Computed values

Q: What does PBEsol + transition-state theory with r2SCAN vibrations give for zirconium monosilicide (#63) (stoichiometric crystal) (remark: the same calculation in r2SCAN missed its lab check on diffusion in compounds; a lower path may exist)?
A: The activation energy for net-transport (not tracer) diffusion of Zr along the a axis at 300 °C is 5.81 eV, the base-10 logarithm of the net-transport diffusion coefficient of zirconium along [100], as distinct from its tracer value, in cm²/s at 100 °C is -78.7, the base-10 logarithm of the net-transport diffusion coefficient of zirconium along [100], as distinct from its tracer value, in cm²/s at 300 °C is -51.3 and the base-10 logarithm of the net-transport diffusion coefficient of zirconium along [100], as distinct from its tracer value, in cm²/s at 400 °C is -43.7.